r²SCAN predicts that Sb$_3$AlNAs$_3$ (No. 8) (-3% biaxial strain parallel to (001)) (remark: doubtful: it relaxed to a cell whose proportions differ from the given one's by over 8%) has a lowest zone-centre optic mode frequency (negative when imaginary) of 27.98 cm⁻¹.
r²SCAN+D3(BJ) predicts that Pd$_2$Te$_2$IBr$_3$ (No. 6) (remark: doubtful: the cell and its end members may not have kept one structure) has a mixing enthalpy with respect to P21/m PdTeI$_2$ and P21/m PdTeBr$_2$ of 2.113 meV atom⁻¹.